{"compound": "InS", "space_group": "Pm-3m", "method": "MS0", "density of states within about 0.2 eV of the Fermi energy [states/eV per atom]": 0.232, "Fermi-surface average of v_F [10⁵ m/s]": 11.38}
{"compound": "CoAu₅", "space_group": "P4/mmm", "method": "OFR2", "density of states within about 0.2 eV of the Fermi energy [states/eV per atom]": 0.402, "spin polarization near E_F [%]": -37.93, "largest single-site spin moment (m_max) [μ_B]": 1.895}
{"compound": "Sr₂PtCu", "space_group": "P6₃/mmc", "system": "+3% isotropic strain within the (0001) plane", "method": "r²SCAN+SOC", "density of states within about 0.2 eV of the Fermi energy [states/eV per atom]": 0.667, "E(ε) − E(0) [meV per atom]": 17.81, "direction-averaged in-plane stress σ_ip (positive for tension) [GPa]": 2.772}
{"compound": "Ta₅Nb", "space_group": "P-3m1", "system": "+0.75% axial strain in the [0001] direction", "method": "DFT (r2SCAN)", "density of states within about 0.2 eV of the Fermi energy [states/eV per atom]": 1.239, "E(ε) − E(0) [meV per atom]": 0.676, "stress along the uniaxial loading direction (positive for tension) [GPa]": 1.520}